Relaxed structures from a DFT study of an adlayer of tmeda on Al-terminated NiAl(100)

They can include metastable forms and reference structures, such as a clean host or a free molecule. Learned potentials proposed many of the starting structures, and made any amorphous part.

A slab (Al72C6H16N2Ni54), relaxed in rev-vdW-DF2 with the first 72 atoms held:
150
Lattice="12.2214 0 0 0 12.2214 0 0 0 30" pbc="T T F"
Al 2.037 0 6
Al 6.111 0 6
Al 10.184 0 6
Al 0 2.037 6
Al 4.074 2.037 6
Al 8.148 2.037 6
Al 2.037 4.074 6
Al 6.111 4.074 6
Al 10.184 4.074 6
Al 0 6.111 6
Al 4.074 6.111 6
Al 8.148 6.111 6
Al 2.037 8.148 6
Al 6.111 8.148 6
Al 10.184 8.148 6
Al 0 10.184 6
Al 4.074 10.184 6
Al 8.148 10.184 6
Ni 0 0 7.44
Ni 4.074 0 7.44
Ni 8.148 0 7.44
Ni 2.037 2.037 7.44
Ni 6.111 2.037 7.44
Ni 10.184 2.037 7.44
Ni 0 4.074 7.44
Ni 4.074 4.074 7.44
Ni 8.148 4.074 7.44
Ni 2.037 6.111 7.44
Ni 6.111 6.111 7.44
Ni 10.184 6.111 7.44
Ni 0 8.148 7.44
Ni 4.074 8.148 7.44
Ni 8.148 8.148 7.44
Ni 2.037 10.184 7.44
Ni 6.111 10.184 7.44
Ni 10.184 10.184 7.44
Al 2.037 0 8.881
Al 6.111 0 8.881
Al 10.184 0 8.881
Al 0 2.037 8.881
Al 4.074 2.037 8.881
Al 8.148 2.037 8.881
Al 2.037 4.074 8.881
Al 6.111 4.074 8.881
Al 10.184 4.074 8.881
Al 0 6.111 8.881
Al 4.074 6.111 8.881
Al 8.148 6.111 8.881
Al 2.037 8.148 8.881
Al 6.111 8.148 8.881
Al 10.184 8.148 8.881
Al 0 10.184 8.881
Al 4.074 10.184 8.881
Al 8.148 10.184 8.881
Ni 0 0 10.321
Ni 4.074 0 10.321
Ni 8.148 0 10.321
Ni 2.037 2.037 10.321
Ni 6.111 2.037 10.321
Ni 10.184 2.037 10.321
Ni 0 4.074 10.321
Ni 4.074 4.074 10.321
Ni 8.148 4.074 10.321
Ni 2.037 6.111 10.321
Ni 6.111 6.111 10.321
Ni 10.184 6.111 10.321
Ni 0 8.148 10.321
Ni 4.074 8.148 10.321
Ni 8.148 8.148 10.321
Ni 2.037 10.184 10.321
Ni 6.111 10.184 10.321
Ni 10.184 10.184 10.321
Al 6.111 8.148 11.736
Al 2.056 0.013 11.777
Al 6.107 0.017 11.803
Al 10.163 0.014 11.781
Al 0 2.037 11.786
Al 4.083 2.039 11.813
Al 8.138 2.035 11.813
Al 2.059 4.06 11.781
Al 6.114 4.057 11.803
Al 10.165 4.061 11.777
Al 0.001 6.126 11.774
Al 4.065 6.093 11.774
Al 8.154 6.085 11.777
Al 2.029 8.141 11.765
Al 10.192 8.154 11.765
Al 4.067 10.21 11.777
Al 8.156 10.202 11.774
Al 12.22 10.169 11.774
Ni 12.205 0.004 13.123
Ni 0.016 4.07 13.123
Ni 6.105 6.168 13.144
Ni 6.117 10.127 13.144
Ni 2.043 6.127 13.232
Ni 10.181 6.155 13.215
Ni 8.152 8.144 13.223
Ni 4.069 8.152 13.223
Ni 2.04 10.14 13.215
Ni 10.178 10.168 13.232
Ni 8.187 0.025 13.333
Ni 4.034 4.05 13.332
Ni 0 8.148 13.304
Ni 4.037 0.07 13.369
Ni 2.089 2.039 13.397
Ni 6.111 2.037 13.395
Ni 10.133 2.034 13.397
Ni 8.185 4.005 13.369
Al 0 2.037 14.647
Al 1.953 4.126 14.641
Al 10.283 4.147 14.569
Al 6.106 4.198 14.575
Al 4.096 6.131 14.633
Al 8.127 6.12 14.622
Al 2.054 8.145 14.642
Al 6.111 8.148 14.628
Al 10.168 8.15 14.642
Al 4.094 10.176 14.622
Al 8.126 10.165 14.633
Al 1.938 12.148 14.569
Al 6.115 12.098 14.576
Al 10.268 12.169 14.641
Al 0.002 6.089 14.651
Al 12.219 10.206 14.651
Al 8.095 2.001 14.793
Al 4.126 2.074 14.793
H 5.811 0.646 16.88
H 6.41 3.432 16.88
N 4.217 1.999 17.014
N 8.005 2.078 17.014
H 3.486 0.003 17.095
H 2.223 1.279 17.118
H 9.998 2.799 17.117
H 8.735 4.074 17.094
H 4.496 4.108 17.266
H 7.726 12.191 17.267
H 9.401 0.536 17.385
H 2.82 3.541 17.384
C 3.221 0.997 17.483
C 5.55 1.52 17.509
C 6.671 2.558 17.508
C 9.001 3.08 17.483
C 8.361 0.78 17.647
C 3.86 3.297 17.646
H 5.402 1.141 18.536
H 6.82 2.937 18.536
H 3.212 0.969 18.588
H 9.01 3.109 18.587
H 8.271 0.86 18.746
H 3.951 3.219 18.745

A slab (Al72C6H16N2Ni54), relaxed in rev-vdW-DF2 with the first 72 atoms held:
150
Lattice="12.2214 0 0 0 12.2214 0 0 0 30" pbc="T T F"
Al 2.037 0 6
Al 6.111 0 6
Al 10.184 0 6
Al 0 2.037 6
Al 4.074 2.037 6
Al 8.148 2.037 6
Al 2.037 4.074 6
Al 6.111 4.074 6
Al 10.184 4.074 6
Al 0 6.111 6
Al 4.074 6.111 6
Al 8.148 6.111 6
Al 2.037 8.148 6
Al 6.111 8.148 6
Al 10.184 8.148 6
Al 0 10.184 6
Al 4.074 10.184 6
Al 8.148 10.184 6
Ni 0 0 7.44
Ni 4.074 0 7.44
Ni 8.148 0 7.44
Ni 2.037 2.037 7.44
Ni 6.111 2.037 7.44
Ni 10.184 2.037 7.44
Ni 0 4.074 7.44
Ni 4.074 4.074 7.44
Ni 8.148 4.074 7.44
Ni 2.037 6.111 7.44
Ni 6.111 6.111 7.44
Ni 10.184 6.111 7.44
Ni 0 8.148 7.44
Ni 4.074 8.148 7.44
Ni 8.148 8.148 7.44
Ni 2.037 10.184 7.44
Ni 6.111 10.184 7.44
Ni 10.184 10.184 7.44
Al 2.037 0 8.881
Al 6.111 0 8.881
Al 10.184 0 8.881
Al 0 2.037 8.881
Al 4.074 2.037 8.881
Al 8.148 2.037 8.881
Al 2.037 4.074 8.881
Al 6.111 4.074 8.881
Al 10.184 4.074 8.881
Al 0 6.111 8.881
Al 4.074 6.111 8.881
Al 8.148 6.111 8.881
Al 2.037 8.148 8.881
Al 6.111 8.148 8.881
Al 10.184 8.148 8.881
Al 0 10.184 8.881
Al 4.074 10.184 8.881
Al 8.148 10.184 8.881
Ni 0 0 10.321
Ni 4.074 0 10.321
Ni 8.148 0 10.321
Ni 2.037 2.037 10.321
Ni 6.111 2.037 10.321
Ni 10.184 2.037 10.321
Ni 0 4.074 10.321
Ni 4.074 4.074 10.321
Ni 8.148 4.074 10.321
Ni 2.037 6.111 10.321
Ni 6.111 6.111 10.321
Ni 10.184 6.111 10.321
Ni 0 8.148 10.321
Ni 4.074 8.148 10.321
Ni 8.148 8.148 10.321
Ni 2.037 10.184 10.321
Ni 6.111 10.184 10.321
Ni 10.184 10.184 10.321
Al 6.06 0.029 11.8
Al 0.051 2.008 11.8
Al 8.119 2.048 11.763
Al 2.055 4.03 11.802
Al 6.097 4.064 11.791
Al 10.177 4.087 11.752
Al 4.071 6.09 11.771
Al 8.158 6.119 11.773
Al 12.213 6.101 11.75
Al 10.174 8.139 11.773
Al 2.04 8.169 11.771
Al 6.119 8.158 11.75
Al 0.014 10.194 11.791
Al 4.055 10.228 11.802
Al 8.155 10.171 11.752
Al 10.213 12.211 11.763
Al 2.055 0.017 11.856
Al 4.056 2.02 11.856
Ni 10.188 2.045 13.139
Ni 12.199 4.079 13.14
Ni 6.133 10.179 13.141
Ni 8.144 12.214 13.139
Ni 8.188 4.089 13.223
Ni 2.03 6.108 13.198
Ni 6.12 6.173 13.159
Ni 12.212 8.085 13.159
Ni 4.08 8.15 13.198
Ni 10.144 10.17 13.223
Ni 10.176 6.108 13.291
Ni 8.156 8.151 13.291
Ni 6.095 2.046 13.375
Ni 4.049 4.057 13.357
Ni 2.061 10.202 13.357
Ni 0.015 12.212 13.375
Ni 4.008 0.07 13.562
Ni 2.103 1.967 13.562
Al 10.13 0.01 14.58
Al 8.202 2.027 14.58
Al 12.149 2.106 14.623
Al 10.204 4.049 14.646
Al 1.947 4.126 14.629
Al 6.166 4.193 14.575
Al 0.004 6.092 14.641
Al 4.09 6.145 14.611
Al 2.021 8.114 14.612
Al 6.107 8.166 14.641
Al 4.163 10.132 14.629
Al 12.166 10.066 14.575
Al 8.128 10.209 14.646
Al 6.183 12.152 14.624
Al 8.125 6.112 14.651
Al 10.207 8.147 14.651
Al 4.171 2.139 14.864
Al 1.939 12.12 14.864
H 6.374 3.104 17.046
H 11.958 11.156 17.046
H 4.225 0.183 17.067
H 11.996 0.72 17.088
H 6.336 1.319 17.088
H 1.886 1.855 17.065
N 4.421 2.255 17.069
N 1.689 12.005 17.069
H 4.4 4.352 17.31
H 1.71 9.908 17.312
H 2.789 3.616 17.36
H 3.321 10.644 17.36
C 5.854 2.232 17.468
C 0.257 12.029 17.468
C 2.293 1.017 17.653
C 3.817 1.023 17.654
C 3.834 3.482 17.669
C 2.276 10.779 17.67
H 5.926 2.259 18.57
H 0.184 12.002 18.57
H 4.19 0.918 18.689
H 1.918 1.123 18.688
H 3.897 3.426 18.771
H 2.214 10.835 18.772

A slab (Al72C12H32N4Ni54), relaxed in rev-vdW-DF2 with the first 72 atoms held:
174
Lattice="12.2214 0 0 0 12.2214 0 0 0 30" pbc="T T F"
Al 2.037 0 6
Al 6.111 0 6
Al 10.184 0 6
Al 0 2.037 6
Al 4.074 2.037 6
Al 8.148 2.037 6
Al 2.037 4.074 6
Al 6.111 4.074 6
Al 10.184 4.074 6
Al 0 6.111 6
Al 4.074 6.111 6
Al 8.148 6.111 6
Al 2.037 8.148 6
Al 6.111 8.148 6
Al 10.184 8.148 6
Al 0 10.184 6
Al 4.074 10.184 6
Al 8.148 10.184 6
Ni 0 0 7.44
Ni 4.074 0 7.44
Ni 8.148 0 7.44
Ni 2.037 2.037 7.44
Ni 6.111 2.037 7.44
Ni 10.184 2.037 7.44
Ni 0 4.074 7.44
Ni 4.074 4.074 7.44
Ni 8.148 4.074 7.44
Ni 2.037 6.111 7.44
Ni 6.111 6.111 7.44
Ni 10.184 6.111 7.44
Ni 0 8.148 7.44
Ni 4.074 8.148 7.44
Ni 8.148 8.148 7.44
Ni 2.037 10.184 7.44
Ni 6.111 10.184 7.44
Ni 10.184 10.184 7.44
Al 2.037 0 8.881
Al 6.111 0 8.881
Al 10.184 0 8.881
Al 0 2.037 8.881
Al 4.074 2.037 8.881
Al 8.148 2.037 8.881
Al 2.037 4.074 8.881
Al 6.111 4.074 8.881
Al 10.184 4.074 8.881
Al 0 6.111 8.881
Al 4.074 6.111 8.881
Al 8.148 6.111 8.881
Al 2.037 8.148 8.881
Al 6.111 8.148 8.881
Al 10.184 8.148 8.881
Al 0 10.184 8.881
Al 4.074 10.184 8.881
Al 8.148 10.184 8.881
Ni 0 0 10.321
Ni 4.074 0 10.321
Ni 8.148 0 10.321
Ni 2.037 2.037 10.321
Ni 6.111 2.037 10.321
Ni 10.184 2.037 10.321
Ni 0 4.074 10.321
Ni 4.074 4.074 10.321
Ni 8.148 4.074 10.321
Ni 2.037 6.111 10.321
Ni 6.111 6.111 10.321
Ni 10.184 6.111 10.321
Ni 0 8.148 10.321
Ni 4.074 8.148 10.321
Ni 8.148 8.148 10.321
Ni 2.037 10.184 10.321
Ni 6.111 10.184 10.321
Ni 10.184 10.184 10.321
Al 0 2.037 11.749
Al 6.111 8.147 11.749
Al 6.104 0.02 11.795
Al 4.086 2.046 11.789
Al 8.136 2.028 11.789
Al 2.062 4.076 11.774
Al 6.118 4.054 11.795
Al 10.164 4.085 11.776
Al 4.048 6.108 11.774
Al 8.168 6.099 11.776
Al 12.215 6.13 11.795
Al 2.025 8.139 11.789
Al 10.196 8.156 11.789
Al 0.007 10.165 11.795
Al 4.053 10.196 11.776
Al 8.173 10.187 11.774
Al 2.058 12.21 11.776
Al 10.159 12.218 11.774
Ni 12.195 0.052 13.067
Ni 0.027 4.021 13.067
Ni 6.084 6.163 13.067
Ni 6.137 10.132 13.067
Ni 8.188 0.03 13.297
Ni 4.035 0.123 13.335
Ni 2.085 2.038 13.347
Ni 10.136 2.035 13.347
Ni 4.034 4.042 13.298
Ni 8.187 3.95 13.336
Ni 2.077 6.141 13.297
Ni 10.145 6.234 13.335
Ni 4.026 8.145 13.347
Ni 8.196 8.149 13.347
Ni 2.076 10.06 13.336
Ni 10.144 10.153 13.298
Ni 6.111 2.037 13.393
Ni 0 8.147 13.393
Al 10.289 4.131 14.544
Al 8.043 6.053 14.544
Al 4.179 10.241 14.544
Al 1.932 12.164 14.544
Al 0 2.037 14.648
Al 1.946 4.097 14.638
Al 6.106 4.192 14.575
Al 0.004 5.992 14.574
Al 4.165 6.087 14.638
Al 6.111 8.147 14.648
Al 8.057 10.208 14.638
Al 12.217 10.302 14.575
Al 6.115 12.103 14.574
Al 10.275 12.197 14.638
Al 8.104 1.98 14.77
Al 4.117 2.092 14.771
Al 1.994 8.091 14.77
Al 10.228 8.203 14.771
H 5.797 0.645 16.879
H 6.424 3.423 16.879
H 11.907 6.756 16.879
H 0.314 9.533 16.879
N 4.22 2.015 17.022
N 8.002 2.053 17.021
N 10.33 8.126 17.022
N 1.891 8.163 17.021
H 3.482 0.034 17.064
H 2.22 1.31 17.108
H 10.002 2.757 17.108
H 8.741 4.034 17.066
H 9.591 6.146 17.065
H 8.33 7.423 17.108
H 3.891 8.866 17.109
H 2.631 10.143 17.067
H 4.518 4.115 17.273
H 1.59 6.062 17.27
H 10.63 10.227 17.272
H 7.703 12.174 17.27
H 9.386 0.506 17.38
H 2.835 3.561 17.383
H 3.274 6.615 17.381
H 8.947 9.674 17.382
C 3.216 1.019 17.474
C 5.547 1.52 17.512
C 6.675 2.548 17.512
C 9.006 3.048 17.475
C 9.326 7.132 17.475
C 11.657 7.631 17.512
C 0.564 8.658 17.512
C 2.896 9.157 17.475
C 8.348 0.756 17.652
C 3.873 3.311 17.654
C 2.237 6.865 17.652
C 9.984 9.424 17.654
H 5.396 1.141 18.541
H 6.827 2.927 18.541
H 11.505 7.252 18.541
H 0.716 9.038 18.541
H 3.206 0.969 18.58
H 9.016 3.096 18.581
H 9.316 7.083 18.581
H 2.906 9.205 18.581
H 8.262 0.836 18.753
H 3.958 3.23 18.755
H 2.151 6.945 18.753
H 10.07 9.343 18.755

A slab (Al72C12H32N4Ni54), relaxed in rev-vdW-DF2 with the first 72 atoms held:
174
Lattice="12.2214 0 0 0 12.2214 0 0 0 30" pbc="T T F"
Al 2.037 0 6
Al 6.111 0 6
Al 10.184 0 6
Al 0 2.037 6
Al 4.074 2.037 6
Al 8.148 2.037 6
Al 2.037 4.074 6
Al 6.111 4.074 6
Al 10.184 4.074 6
Al 0 6.111 6
Al 4.074 6.111 6
Al 8.148 6.111 6
Al 2.037 8.148 6
Al 6.111 8.148 6
Al 10.184 8.148 6
Al 0 10.184 6
Al 4.074 10.184 6
Al 8.148 10.184 6
Ni 0 0 7.44
Ni 4.074 0 7.44
Ni 8.148 0 7.44
Ni 2.037 2.037 7.44
Ni 6.111 2.037 7.44
Ni 10.184 2.037 7.44
Ni 0 4.074 7.44
Ni 4.074 4.074 7.44
Ni 8.148 4.074 7.44
Ni 2.037 6.111 7.44
Ni 6.111 6.111 7.44
Ni 10.184 6.111 7.44
Ni 0 8.148 7.44
Ni 4.074 8.148 7.44
Ni 8.148 8.148 7.44
Ni 2.037 10.184 7.44
Ni 6.111 10.184 7.44
Ni 10.184 10.184 7.44
Al 2.037 0 8.881
Al 6.111 0 8.881
Al 10.184 0 8.881
Al 0 2.037 8.881
Al 4.074 2.037 8.881
Al 8.148 2.037 8.881
Al 2.037 4.074 8.881
Al 6.111 4.074 8.881
Al 10.184 4.074 8.881
Al 0 6.111 8.881
Al 4.074 6.111 8.881
Al 8.148 6.111 8.881
Al 2.037 8.148 8.881
Al 6.111 8.148 8.881
Al 10.184 8.148 8.881
Al 0 10.184 8.881
Al 4.074 10.184 8.881
Al 8.148 10.184 8.881
Ni 0 0 10.321
Ni 4.074 0 10.321
Ni 8.148 0 10.321
Ni 2.037 2.037 10.321
Ni 6.111 2.037 10.321
Ni 10.184 2.037 10.321
Ni 0 4.074 10.321
Ni 4.074 4.074 10.321
Ni 8.148 4.074 10.321
Ni 2.037 6.111 10.321
Ni 6.111 6.111 10.321
Ni 10.184 6.111 10.321
Ni 0 8.148 10.321
Ni 4.074 8.148 10.321
Ni 8.148 8.148 10.321
Ni 2.037 10.184 10.321
Ni 6.111 10.184 10.321
Ni 10.184 10.184 10.321
Al 6.111 4.074 11.749
Al 0 10.184 11.749
Al 2.056 0.006 11.771
Al 10.159 0.008 11.78
Al 4.048 2.028 11.78
Al 8.167 2.031 11.771
Al 12.218 2.057 11.794
Al 2.026 4.08 11.79
Al 10.196 4.067 11.79
Al 0.003 6.09 11.794
Al 4.055 6.117 11.772
Al 8.174 6.119 11.78
Al 2.063 8.139 11.78
Al 10.165 8.141 11.772
Al 6.114 8.168 11.794
Al 4.085 10.191 11.79
Al 8.136 10.178 11.79
Al 6.107 12.201 11.794
Ni 6.094 2.088 13.065
Ni 6.128 6.06 13.067
Ni 0.017 8.198 13.067
Ni 12.204 12.17 13.065
Ni 2.075 2.112 13.294
Ni 10.14 2.108 13.335
Ni 4.025 4.076 13.349
Ni 2.082 6.039 13.337
Ni 10.147 6.035 13.294
Ni 4.036 8.224 13.294
Ni 8.192 8.219 13.336
Ni 2.086 10.186 13.349
Ni 10.135 10.183 13.35
Ni 8.186 12.146 13.294
Ni 4.029 12.15 13.335
Ni 0 4.074 13.392
Ni 8.197 4.073 13.35
Ni 6.111 10.185 13.392
Al 10.273 0.026 14.628
Al 1.926 0.052 14.556
Al 6.109 0.118 14.574
Al 12.219 1.919 14.574
Al 4.163 2.011 14.628
Al 8.037 1.985 14.556
Al 6.111 4.074 14.649
Al 8.06 6.138 14.629
Al 0.002 6.227 14.576
Al 4.184 6.163 14.558
Al 6.113 8.031 14.576
Al 1.949 8.121 14.629
Al 10.295 8.095 14.558
Al 0 10.184 14.649
Al 1.993 4.051 14.769
Al 10.229 4.096 14.769
Al 4.118 10.163 14.769
Al 8.104 10.208 14.769
H 11.926 2.674 16.88
H 0.296 5.463 16.884
H 6.406 8.796 16.884
H 5.815 11.584 16.88
N 10.331 4.023 17.022
N 1.892 4.114 17.021
N 8.002 10.144 17.021
N 4.22 10.236 17.022
H 3.501 0.005 17.07
H 9.612 2.032 17.07
H 8.339 3.298 17.117
H 3.883 4.84 17.118
H 2.611 6.106 17.076
H 8.721 8.153 17.077
H 9.994 9.419 17.118
H 2.228 10.961 17.117
H 7.726 0.027 17.258
H 1.616 2.01 17.259
H 10.608 6.126 17.266
H 4.496 8.132 17.265
H 3.294 2.583 17.376
H 8.929 5.554 17.381
H 2.818 8.704 17.381
H 9.405 11.676 17.375
C 9.339 3.017 17.479
C 11.664 3.546 17.513
C 0.558 4.589 17.515
C 2.884 5.12 17.482
C 8.994 9.139 17.482
C 6.668 9.67 17.515
C 5.553 10.712 17.513
C 3.228 11.242 17.479
C 2.253 2.818 17.646
C 8.364 11.441 17.646
C 9.97 5.318 17.651
C 3.859 8.941 17.651
H 11.518 3.165 18.542
H 0.705 4.967 18.544
H 6.816 9.291 18.544
H 5.406 11.094 18.541
H 9.333 2.971 18.586
H 2.89 5.162 18.588
H 9 9.097 18.588
H 3.222 11.288 18.586
H 2.165 2.89 18.747
H 8.275 11.369 18.747
H 10.059 5.242 18.751
H 3.948 9.016 18.751

A slab (Al72C12H32N4Ni54), relaxed in rev-vdW-DF2 with the first 72 atoms held:
174
Lattice="12.2214 0 0 0 12.2214 0 0 0 30" pbc="T T F"
Al 2.037 0 6
Al 6.111 0 6
Al 10.184 0 6
Al 0 2.037 6
Al 4.074 2.037 6
Al 8.148 2.037 6
Al 2.037 4.074 6
Al 6.111 4.074 6
Al 10.184 4.074 6
Al 0 6.111 6
Al 4.074 6.111 6
Al 8.148 6.111 6
Al 2.037 8.148 6
Al 6.111 8.148 6
Al 10.184 8.148 6
Al 0 10.184 6
Al 4.074 10.184 6
Al 8.148 10.184 6
Ni 0 0 7.44
Ni 4.074 0 7.44
Ni 8.148 0 7.44
Ni 2.037 2.037 7.44
Ni 6.111 2.037 7.44
Ni 10.184 2.037 7.44
Ni 0 4.074 7.44
Ni 4.074 4.074 7.44
Ni 8.148 4.074 7.44
Ni 2.037 6.111 7.44
Ni 6.111 6.111 7.44
Ni 10.184 6.111 7.44
Ni 0 8.148 7.44
Ni 4.074 8.148 7.44
Ni 8.148 8.148 7.44
Ni 2.037 10.184 7.44
Ni 6.111 10.184 7.44
Ni 10.184 10.184 7.44
Al 2.037 0 8.881
Al 6.111 0 8.881
Al 10.184 0 8.881
Al 0 2.037 8.881
Al 4.074 2.037 8.881
Al 8.148 2.037 8.881
Al 2.037 4.074 8.881
Al 6.111 4.074 8.881
Al 10.184 4.074 8.881
Al 0 6.111 8.881
Al 4.074 6.111 8.881
Al 8.148 6.111 8.881
Al 2.037 8.148 8.881
Al 6.111 8.148 8.881
Al 10.184 8.148 8.881
Al 0 10.184 8.881
Al 4.074 10.184 8.881
Al 8.148 10.184 8.881
Ni 0 0 10.321
Ni 4.074 0 10.321
Ni 8.148 0 10.321
Ni 2.037 2.037 10.321
Ni 6.111 2.037 10.321
Ni 10.184 2.037 10.321
Ni 0 4.074 10.321
Ni 4.074 4.074 10.321
Ni 8.148 4.074 10.321
Ni 2.037 6.111 10.321
Ni 6.111 6.111 10.321
Ni 10.184 6.111 10.321
Ni 0 8.148 10.321
Ni 4.074 8.148 10.321
Ni 8.148 8.148 10.321
Ni 2.037 10.184 10.321
Ni 6.111 10.184 10.321
Ni 10.184 10.184 10.321
Al 10.162 0.024 11.775
Al 4.087 2.038 11.758
Al 8.14 2.044 11.791
Al 12.215 2.027 11.769
Al 2.044 4.086 11.774
Al 6.12 4.074 11.796
Al 10.166 4.057 11.771
Al 0.019 6.128 11.771
Al 4.064 6.111 11.796
Al 8.14 6.098 11.774
Al 2.045 8.14 11.791
Al 6.098 8.147 11.758
Al 10.191 8.157 11.769
Al 0.022 10.161 11.775
Al 4.073 10.193 11.804
Al 8.138 10.195 11.767
Al 2.046 12.21 11.767
Al 6.112 12.213 11.804
Ni 12.203 0.012 13.124
Ni 0.01 4.022 13.114
Ni 10.174 6.162 13.114
Ni 10.202 10.173 13.124
Ni 4.044 3.993 13.208
Ni 6.14 6.191 13.208
Ni 4.037 0.13 13.261
Ni 8.178 0.086 13.297
Ni 2.066 2.038 13.326
Ni 8.166 3.996 13.338
Ni 2.018 6.189 13.338
Ni 8.119 8.146 13.327
Ni 2.007 10.099 13.297
Ni 6.147 10.055 13.261
Ni 6.118 2.037 13.377
Ni 10.139 2.039 13.402
Ni 0.045 8.145 13.402
Ni 4.066 8.148 13.377
Al 8.224 10.241 14.541
Al 1.96 12.165 14.541
Al 1.977 4.104 14.616
Al 6.088 4.181 14.571
Al 10.258 4.158 14.567
Al 4.096 6.003 14.571
Al 12.147 6.027 14.567
Al 8.208 6.081 14.616
Al 12.152 10.239 14.648
Al 4.084 10.291 14.566
Al 6.1 12.115 14.566
Al 10.254 12.167 14.648
Al 0.008 2.034 14.661
Al 4.109 2.081 14.743
Al 6.075 8.104 14.743
Al 10.177 8.15 14.661
Al 8.097 2.02 14.783
Al 2.087 8.165 14.783
H 5.812 0.673 16.875
H 6.396 3.445 16.877
H 3.788 6.74 16.877
H 4.372 9.511 16.875
N 4.212 2.009 17.032
N 7.996 2.103 17.036
N 2.188 8.082 17.036
N 5.971 8.177 17.032
H 3.503 0.017 17.069
H 2.225 1.274 17.121
H 9.99 2.817 17.14
H 8.736 4.094 17.096
H 1.448 6.091 17.096
H 0.194 7.367 17.14
H 7.959 8.912 17.121
H 6.681 10.168 17.069
H 7.714 0.003 17.27
H 4.471 4.11 17.264
H 5.713 6.076 17.265
H 2.47 10.181 17.271
H 9.39 0.558 17.395
H 2.802 3.53 17.398
H 7.382 6.655 17.398
H 0.794 9.626 17.394
C 3.226 0.998 17.485
C 5.547 1.537 17.52
C 6.661 2.58 17.522
C 8.991 3.103 17.501
C 1.193 7.082 17.5
C 3.523 7.604 17.522
C 4.637 8.648 17.52
C 6.958 9.188 17.485
C 8.352 0.806 17.662
C 3.845 3.298 17.663
C 6.339 6.887 17.663
C 1.831 9.378 17.662
H 5.405 1.149 18.547
H 6.804 2.967 18.549
H 3.38 7.218 18.549
H 4.778 9.037 18.547
H 3.217 0.947 18.592
H 8.995 3.141 18.607
H 1.189 7.043 18.606
H 6.966 9.239 18.591
H 8.259 0.877 18.762
H 3.944 3.227 18.763
H 6.241 6.959 18.763
H 1.924 9.307 18.763
